Simulation summary

With HISS, we obtain for an O vacancy near the interface of SiO2 on the polar faces of 4H-SiC (5.3 Å into the amorphous SiO2 from interface 2, the C face, (000-1), of 4H-SiC against SiO2, at a site bonded to 2 Si) (remark: one site in one model; a metastable level in HSE06; the same calculation in HSE06 missed its lab check) a +2/+1 trap level above the valence band edge of 4H-SiC of 1.43 eV and a +1/0 trap level above the valence band edge of 4H-SiC of 0.28 eV.